DFT results

According to LDA on r2SCAN+rVV10 geometries, the 3-cation-layer free-standing (0001) slab of hexagonal wurtzite GaN (P63mc) (2×2 cell, with 1 × (N³⁻ added on the positive face and N³⁻ taken off on the negative face) per 35 Å² cell) (remark: not checked against measurements; unsure, as the film's gap is nearly or fully closed in r2SCAN+rVV10; rough, as the bare film leaves this phase) has a reaction energy per pair of charges placed on the surfaces, relative to the clean slab (negative if favourable) of 4.104 eV.
According to HSE06 on r2SCAN+rVV10 geometries, a freestanding (001)-oriented Hf0.5Zr0.5O2 thin film 2 cation layers thick, cut from the ferroelectric orthorhombic Pca2_1 phase (polar c axis, layer-by-layer Hf/Zr ordering, 2 adsorbed H2O per face per 26 Å² surface unit cell) (remark: the same calculation in r2SCAN+rVV10 missed its lab check; includes the effect of the field from its faces' net charge; it may have no barrier to the lower form; rough, as the bare film leaves this phase; only metastable) has a binding energy per adsorbed H2O relative to the pristine film (negative for favorable binding) of -0.966 eV.
At the r2SCAN on r2SCAN+rVV10 geometries level, a freestanding (011)-oriented ZrO2 thin film 8 cation layers thick, cut from the ferroelectric orthorhombic Pca2_1 phase (polar axis c, with 1 × (O added as a peroxide) on each face per 38 Å² cell, faces named by its polarization as cut) (remark: not checked against measurements; the film left that phase as it relaxed, and what it became depends on the search; rough, as the bare film leaves this phase) shows a ΔE per O added as peroxide (from bare film + O2, ΔE < 0 favourable) of 0.188 eV.
At the PBEsol on r2SCAN+rVV10 geometries level, a freestanding (001)-oriented HfO2 thin film 6 cation layers thick, cut from the ferroelectric orthorhombic Pca2_1 phase (polar axis: c, substitution: O → 2 F, substitutions per face per cell: 2, cell area: 26 Å², face labels: by as-cut polarization) (remark: not checked against measurements; the film left that phase as it relaxed, and what it became depends on the search; rough, as the bare film leaves this phase) shows a formation energy of the F-substituted slab from the clean slab and HF with loss of H2O, per O replaced by 2 F (negative if favourable) of -2.356 eV.